First-principles data

[RPBE on rescaled r²SCAN geometries] TaN [P-6m2], cleavage through a sheet of Cu on Ta sites in the (10-10) plane, WC-type structure, 2.95 Cu per nm² or 1 per 4 primitive cells of the plane, neutral cell, cut between atomic planes 1.70 Å apart, with N outermost on one side and Ta on the other (remark: not checked against measurements; may be of another magnetic state; the clean faces are a reconstruction, which may need heat to form): change in the relaxed work of separation per Cu atom (its segregation energy from the crystal to the new surface, negative if it embrittles) = -0.35 eV, relative change in the relaxed work of separation (from the pure crystal's) = -5.6 %, relaxed work of separation (both faces together) = 2.75 J/m²